Calculated properties

ωB97X-D3(BJ) run on the gas-phase protolysis BH2Br + H2 → BH3 + HBr finished: B-H distance (new bond, first product) = 1.20 angstrom, Mayer bond order of the first product's new boron–hydrogen bond = 0.98, Hirshfeld charge of B in the first product = 0.18 e, interatomic distance R(H-Br) of the newly created bond in the second product = 1.42 angstrom, second-product Mayer bond order for the newly created H–Br bond = 0.99